Computed values

PBEsol run on V2C (P-3m1), (01-11) surface finished: work function = 4.7 eV
r2SCAN+rVV10 run on orthorhombic Sc₅Ni₄Ge₆ (001) (#71), spin polarization neglected finished: work function = 3.2 eV
r2SCAN run on rhombohedral Mg₃Ag₄In (011̄8) (#166) finished: work function = 4.2 eV
PBEsol run on A15 V₃As (310) finished: work function = 4.1 eV
PBEsol run on hexagonal LiCu₂Sn (213̄0) (#194) finished: work function = 3.9 eV
r2SCAN run on tetragonal Nb₂CuSi₂ (221) (#127) finished: work function = 4.5 eV
r2SCAN+rVV10 run on tetragonal BaCuSb₂ (102) (#129) finished: work function = 3.9 eV
PBEsol run on monoclinic Ti₄Zn₂O (001) (#12) finished: work function = 4.1 eV
r2SCAN+rVV10 run on tetragonal CaGdMg₂ (110) (#123) finished: work function = 3.4 eV
r2SCAN run on tetragonal Hf₄ZrC₅ (310) (#87) finished: work function = 4.1 eV
r2SCAN+rVV10 run on trigonal Y₃Cu₂Ga (011̄4) (#164) finished: work function = 3.6 eV
r2SCAN run on Ta2B (I4/mcm), (211) surface finished: work function = 4.5 eV
r2SCAN run on trigonal Ca₂RhZn₆ (213̄0) (#164) finished: work function = 3.3 eV
r2SCAN+rVV10 run on hexagonal La₅CuBi₃ (101̄0) (#193) finished: work function = 3.6 eV
r2SCAN run on trigonal Hf₂TiN₃ (011̄1) (#164) finished: work function = 3.3 eV
r2SCAN run on ScO (Pmmn), (031) surface finished: work function = 3.3 eV